Calculated properties

WNb3Ta4 [P4/mmm, No. 123]; r2SCAN meta-GGA; magnetic moment per atom: 0.00 Bohr magnetons per atom